First-principles data

ordered In₀.₂₅Al₀.₇₅S (P6₃mc) ((0001)-plane biaxial strain: +2%) was studied in HSE06+D3, where its calculated energy band gap equals 2.11 eV.
Within rSCAN, Zn₂TlAlCl₄ (Cm) (lattice parameters set to Hg₂TlAlCl₄ values) is found to have a calculated energy band gap of 1.03 eV.
SnZnSi₂O₆ (R3) was studied in N12-SX, where its calculated energy band gap equals 3.82 eV.
BaCaSn2O6 (P4/mmm) was studied in HSE06@PBE, where its calculated energy band gap equals 2.99 eV.